Simulation summary

Task: estimate the r2SCAN+rVV10 on rev-vdW-DF2 geometries result for an ordered monolayer of the carboxylic acid C13H10O2 (R-COOH → RCOO* + ½ H2, R = biphenyl-4-yl) on bare Cu(111) surface (remark: this kind of calculation missed its lab check).
Answer: packing density with the lowest energy per molecule (out of 3.64, 4.55 and 5.21) 4.55 molecules/nm²

Task: estimate the LDA result for wurtzite AlN with Sr on 12.5% of the cation sites and Ge on 12.5% of the cation sites (stress-free, one quasi-random Al36Sr6Ge6N48 cell, single domain) (remark: the same calculation in r2SCAN+rVV10 missed its lab check).
Answer: piezoelectric constant d33 5.9 pm/V, piezoelectric constant d31 -2.6 pm/V, piezoelectric constant d15 -5.0 pm/V and piezoelectric constant d33,f of a clamped film (along c) 4.22 pm/V

Q: What does r2SCAN+rVV10 give for one Rh atom on a free-standing pristine MoTe₂ monolayer with the trigonal prismatic 1H structure (at the saddle point for penetration through the sheet)?
A: The distance from the sheet's mid-plane is 2.10 Å, the Bader charge of Rh is -0.40 e, the Hirshfeld moment of Rh is 0.20 μB, the net spin moment is 1 μB, the shortest Rh-Mo distance is 2.35 Å and the shortest Rh-Te distance is 2.44 Å.

Q: What does HSE06 give for an O vacancy near the interface of amorphous Al2O3 on amorphous InGa3Zn2O8 (5.0 Å into the amorphous InGa3Zn2O8 from interface 2, at a site bonded to 2 Ga + 2 Zn) (remark: one site in one model; one charge is only metastable; the glass itself may hold the carrier; not converged with the cell's size; a lower structure may be missing; this method missed its lab check)?
A: The transition level above valence band of amorphous Al2O3 (+2/0) is 2.51 eV and the transition level below conduction band of amorphous Al2O3 (+2/0) is 2.93 eV.

Task: estimate the r2SCAN with HSE06 band edges result for the Pd interstitial in zinc-blende aluminum arsenide (space group F-43m) (chemical potentials referenced to the elemental phases) (remark: a lower state may be missing; not checked against measurements).
Answer: formation energy with Fermi level in mid gap 0.91 eV and most stable charge with Fermi level in mid gap 0.00 e

Task: estimate the harmonic transition-state theory on rev-vdW-DF2 result for the reaction Ru(Me-amd)2(CO)2* → Ru(Me-amd)(CO)2* + Me-amd* on Al-terminated RuAl(100) (Me-amd: N,N'-dimethylacetamidinate) (remark: this method missed its lab check on barriers; the saddle is mainly another motion than the bond's breaking).
Answer: log10 of the forward rate constant in s⁻¹ (200 °C) 1.9, log10 of the forward rate constant in s⁻¹ (300 °C) 3.8, log10 of the forward rate constant in s⁻¹ (400 °C) 5.1, log10 of the backward rate constant in s⁻¹ (300 °C, per site at unit coverages) -26.5 and log10 of the reaction probability per collision from the gas (300 °C) -0.1

Q: What does r2SCAN+rVV10//rev-vdW-DF2 give for cyclo-C(CHCH₃)CHCHCHCH adsorbed on Ru(10-11) (remark: the same calculation in rev-vdW-DF2 missed its lab check)?
A: The adsorption energy (negative if bound) is -4.48 eV and the formation energy (against CH4(g) and H2(g)) is 4.86 eV.

Task: estimate the r2SCAN+rVV10//rev-vdW-DF2 result for Ir(CH₂CHCH₂)(CO)₃* dissociation into Ir(CO)₃* and CH₂CHCH₂* on Ir(111) (remark: this method puts whole depositions too far uphill; a bond is so stretched that an adsorbate may be little more than its pieces; a ligand is bound by another atom than usual).
Answer: reaction energy (each species adsorbed separately) -0.44 eV

Task: estimate the r²SCAN result for a Zn atom (bonded to 4 O; 3.61 Å from the defect) (the higher in shift of 2 such) at interstitial H (charge +1; as a hydroxyl; nearest metals In at 2.6 Å, In at 2.6 Å, Ga at 2.8 Å, Zn at 3.4 Å and In at 3.5 Å) in amorphous InGaZnO4 of low density (4.75 g/cm³) (remark: not checked against measurements; a learned potential made the glass; without the cell's charged background, about 0.2 eV higher per unit of positive charge; with the core hole its sign may differ).
Answer: initial-state Zn 1s binding-energy shift (relative to its element's mean in the defect-free film) -0.27 eV and initial-state Zn 1s binding-energy shift (relative to the same atom without the defect) 0.01 eV

Q: What does r2SCAN+rVV10 give for single cobalt adatom on suspended monolayer GaSe without defects (adatom at its binding site) (remark: this method missed its lab check)?
A: The distance from the sheet's mid-plane is 2.98 Å.

Task: estimate the RPBE on r2SCAN geometries result for molybdenum in place of an tantalum atom in amorphous Ir₄₅Ta₅₅ (mean across local environments, one per site) (remark: the same calculation in r2SCAN missed its lab check; a learned potential made the glass; only 2 sites gave a value; sites were chosen for an easy hop of the host's atom).
Answer: activation energy of the vacancy hop relative to Ta's own (barrier difference less binding) 0.83 eV

Task: estimate the LAK on r2SCAN geometries result for a Zn atom (bonded to 4 O at 1.87 to 2.04 Å) in amorphous indium gallium zinc oxide with an atomic ratio of In:Ga:Zn = 2:1:1 (defect-free quenched configuration #6) (remark: such values missed their lab check; a learned potential made the glass; the sign means little, as η is near 1).
Answer: quadrupole coupling C_Q of ⁶⁷Zn 18.0 MHz

Task: estimate the r2SCAN+rVV10 result for La-doped antipolar orthorhombic Pbca ZrO₂ with 6.25% La on the cation sites and 1.56% charge-compensating O vacancies on the O sites (zero external stress, random alloy modelled by one Zr₃₀La₂O₆₃ SQS).
Answer: effective coordination number of La 6.5, mean bond length of La 2.391 Å, effective coordination number of Zr 6.7, mean bond length of Zr 2.148 Å, effective coordination number of O 3.4 and mean bond length of O 2.152 Å

Task: estimate the HSE06 result for C on N's site in BN (space group F-43m) (remark: a further charge may be stable; not checked against measurements).
Answer: highest stable charge 0.00 e and lowest stable charge -1 e

Task: estimate the HSE06 result for K migration by the interstitial mechanism in wurtzite AlN (space group P63mc) (path: the lowest for long-range travel within one plane, charge +1) (remark: depends on the cell's size; not checked against measurements).
Answer: migration barrier 1.09 eV

Task: estimate the LAK ΔSCF on r2SCAN geometries result for an O atom (bonded to 2 Hf at 2.02 to 2.05 Å and 1 W at 2.05 Å; 1.9 Å into the monoclinic HfO2(010) from the electrode's outer plane) in a stack of monoclinic HfO2(010) between W(110) electrodes with 5.6 more O per nm² (remark: atoms' shifts narrowly missed their lab check; one small model of the interface; the oxide's binding energies are probably too high).
Answer: core-level O 1s binding energy (from the Fermi level, calibrated to one measured line) 530.71 eV

Task: estimate the harmonic transition-state theory on RPBE//rev-vdW-DF2 result for the reaction RhCl(CO)2* + Al* → Rh(CO)2* + AlCl* on Rh(211) (remark: a lower path, on which other bonds change too, may exist).
Answer: log10 of the forward rate constant in s⁻¹ (200 °C, per site at unit coverages) 11.3, log10 of the forward rate constant in s⁻¹ (300 °C, per site at unit coverages) 11.6, log10 of the forward rate constant in s⁻¹ (400 °C, per site at unit coverages) 11.8 and log10 of the backward rate constant in s⁻¹ (300 °C, per site at unit coverages) 3.9

Q: What does HSE06 on r2SCAN geometries give for (110) cleavage of zinc(II) selenide (ZnSe) (space group F-43m) (both surfaces Zn–Se terminated, initial interplanar distance 2.00 Å at the cleavage plane) (remark: not checked against measurements)?
A: The relaxed work of separation (both faces together, in the 1×1 cell) is 0.723 J/m².

Task: estimate the rev-vdW-DF2 + harmonic transition-state theory result for inward diffusion of C at the Co/Si-terminated CoSi(100) surface (1.3 C atoms/nm², from its most stable site on the surface to that up to 2.15 Å deep) (remark: not checked against measurements).
Answer: log10 of the rate constant in s⁻¹ (200 °C) 6.3, log10 of the rate constant in s⁻¹ (300 °C) 7.5 and log10 of the rate constant in s⁻¹ (400 °C) 8.3

Q: What does r²SCAN give for an O atom (bonded to 1 In and 3 Ga; to 1 In and 2 Ga without the defect; 2.52 Å from the defect) at an O vacancy holding two H (charge 0; as two H on metals; the missing O was bonded to 1 Ga and 3 Zn; nearest metals Zn at 1.7 Å, Zn at 1.9 Å, Zn at 1.9 Å, Ga at 2.4 Å and In at 3.5 Å) in amorphous indium gallium zinc oxide with an atomic ratio of In:Ga:Zn = 1:2:1 (remark: such values missed their lab check; a learned potential made the glass; includes a lasting rearrangement of the glass)?
A: The quadrupole coupling C_Q of ¹⁷O is 3.50 MHz and the field-gradient asymmetry η is 0.61.

Task: estimate the transition-state theory on RPBE result for a single Ta adatom on the Co(0001) surface (remark: the same calculation in r2SCAN+rVV10 missed its lab check on barriers).
Answer: rate per path of hopping in the easiest direction (25 °C) 4e+07 s⁻¹, rate per path of hopping in the easiest direction (100 °C) 3.5e+08 s⁻¹, rate per path of hopping in the easiest direction (250 °C) 4.2e+09 s⁻¹ and rate per path of hopping in the easiest direction (400 °C) 1.7e+10 s⁻¹

Task: estimate the r²SCAN result for Mg at the bcc Mo Σ11 (332)[1-10] symmetric tilt boundary (one Mo atom replaced by solute per 0.93 nm² of GB, 1.9 Å from the boundary plane) (remark: this method missed its lab check).
Answer: segregation energy from a substitutional site in bulk Mo (negative if bound) 0.25 eV

Q: What does ωB97M-V//ωB97X-D3(BJ) give for the gas-phase dissociation Sn(OtBu) → Sn + OtBu (remark: not checked against measurements; an atom's spin-orbit lowering may be too small)?
A: The bond dissociation energy at 0 K is 3.21 eV.

Task: estimate the HSE06 result for a Cl-on-O substitution paired with an Al vacancy in alpha-aluminum oxide (space group R-3c) (charge -1, spin 1/2, about C1 symmetry, nucleus: Al with 6 O at 1.82 to 1.99 Å, 1.93 Å from the atom with the most spin) (remark: the sign means little, as η is near 1).
Answer: quadrupole coupling eQVzz/h of ²⁷Al 3.02 MHz and field-gradient asymmetry η 0.94